Relaxed structures from a DFT study of S substituting for Cu at the (112)[1-10] symmetric tilt grain boundary in θ-CuAl2

They can include metastable forms and reference structures, such as a clean host or a free molecule. Learned potentials proposed many of the starting structures, and made any amorphous part.

A bicrystal and its third vector (Al92Cu45S), relaxed in r2SCAN:
138
Lattice="8.4873 4.8752 -0.0001 0 9.7504 0 -0.0003 0 24.2161" pbc="T T T"
Cu 2.196 10.495 0.035
Al 5.264 6.216 0.239
Cu 5.412 8.664 0.201
Al 5.387 11.345 0.299
Al 1.015 3.47 0.862
Al 1.046 8.432 1.068
Cu 3.239 2.311 1.647
Cu 3.239 7.18 1.639
Cu 7.332 7.243 1.565
Cu 7.446 12.09 1.575
Al 3.94 4.65 1.85
Al 6.685 4.676 1.803
Al 3.844 9.614 1.821
Al 6.826 9.652 1.857
Al 1.079 1.113 2.413
Al 1.131 5.871 2.397
Al 5.317 7.291 3.104
Al 5.347 12.128 3.078
Al 2.422 3.538 3.823
Cu 3.224 6.004 3.814
Cu 7.446 6.042 3.76
Al 2.444 8.412 3.814
Al 8.254 8.43 3.8
Cu 3.223 10.899 3.824
Cu 7.493 10.933 3.808
Al 8.26 13.335 3.783
Al 5.343 4.737 4.482
Al 5.363 9.624 4.471
Al 1.092 1.224 5.224
Al 1.121 6.094 5.231
Al 3.999 2.388 5.891
Cu 3.225 4.81 5.915
Cu 7.463 4.851 5.869
Al 4.005 7.26 5.869
Al 6.711 7.284 5.88
Cu 3.239 9.711 5.894
Cu 7.492 9.72 5.885
Al 6.703 12.164 5.888
Al 1.117 3.559 6.54
Al 1.095 8.465 6.478
Al 5.348 4.917 7.318
Al 5.376 9.792 7.295
Cu 3.248 8.496 7.943
Al 8.282 11.023 7.93
Cu 3.244 3.61 8.017
Al 2.468 6.098 7.973
Al 8.242 6.103 7.982
Cu 7.504 8.5 7.962
Al 2.459 10.944 7.978
Cu 7.452 13.423 7.982
Al 5.361 7.265 8.586
Al 5.378 12.125 8.639
Al 1.122 8.689 9.199
Al 1.129 3.619 9.324
Al 6.798 9.837 9.879
Al 3.92 4.886 10.041
Al 6.671 4.936 10.042
Al 4.019 9.653 10.04
Cu 3.274 2.288 10.097
Cu 3.166 7.348 10.115
Cu 7.437 7.335 10.205
Cu 7.479 12.263 10.199
Al 1.081 6.066 10.483
Al 1.132 1.294 10.805
Al 5.273 6.918 11.32
Al 5.352 11.608 11.39
Al 0.574 8.63 11.75
Al 0.1 3.855 11.872
Cu 6.131 9.219 12.132
Cu 6.715 13.546 12.284
S 3.233 4.793 12.442
Al 3.045 2.458 12.546
Al 3.17 8.112 12.491
Al 7.465 6.173 12.838
Al 7.614 11.161 12.905
Al 5.075 5.009 13.749
Cu 5.299 7.461 13.736
Cu 0.931 2.492 13.771
Cu 1.091 7.482 13.832
Cu 5.31 12.202 13.805
Al 1.494 5.064 13.888
Al 1.806 9.953 13.946
Al 4.503 9.917 13.961
Al 7.342 8.733 14.502
Al 7.426 13.519 14.647
Al 3.183 7.359 15.241
Al 3.13 2.459 15.309
Al 0.204 1.314 15.94
Cu 1.001 3.737 15.9
Cu 5.224 3.757 15.914
Al 0.198 6.22 15.979
Al 6.012 6.218 15.969
Cu 1.023 8.617 15.958
Cu 5.272 8.61 15.958
Al 6.018 11.077 15.974
Al 3.121 5.031 16.572
Al 3.135 9.867 16.619
Al 7.372 8.538 17.362
Al 7.354 13.418 17.409
Al 1.77 2.48 18.013
Cu 1.007 4.916 18.001
Cu 5.24 4.928 18.038
Al 1.782 7.353 18.023
Al 4.485 7.373 18.03
Cu 1.001 9.797 18.019
Al 4.477 12.254 18.035
Cu 5.246 9.815 18.053
Al 7.371 6.19 18.674
Al 7.376 11.051 18.674
Al 3.124 4.838 19.429
Al 3.126 9.72 19.444
Cu 1 1.234 20.104
Al 0.199 3.613 20.063
Al 6.034 3.675 20.119
Cu 1 6.109 20.092
Cu 5.248 6.14 20.126
Al 0.215 8.496 20.093
Al 6.026 8.558 20.133
Cu 5.253 11.005 20.146
Al 3.124 2.493 20.775
Al 3.127 7.379 20.772
Al 7.375 5.931 21.461
Al 7.393 10.923 21.478
Al 1.718 4.744 21.987
Al 1.76 9.657 22.008
Al 4.546 4.928 22.166
Al 4.609 9.838 22.245
Cu 1.073 7.248 22.322
Cu 5.281 7.351 22.266
Cu 5.28 12.265 22.261
Cu 1.07 2.341 22.375
Al 7.44 8.481 22.88
Al 7.356 13.238 23.17
Al 3.239 3.041 23.536
Al 3.143 7.987 23.545
Al 8.251 5.858 24.002
Al 8.468 10.732 24.021
Cu 2.51 5.516 24.13
